We ran r2SCAN meta-GGA on an H atom (of a hydroxyl; nearest O at 0.979 and 2.11 Å; its O has Zn at 2.00 Å (which has 4 O), Zn at 2.15 Å (4 O), In at 2.18 Å (6 O)) at interstitial H (charge +1; as a hydroxyl; nearest metals Zn at 2.5 Å, Zn at 2.5 Å, In at 2.6 Å, Zn at 2.7 Å and Ga at 3.1 Å) in amorphous InGaZnO4 (remark: such values missed their lab check, which had only other elements; a learned potential made the glass; includes a lasting rearrangement of the glass) and found that its C_Q(²H) is 0.257 MHz and its η (EFG) is 0.07.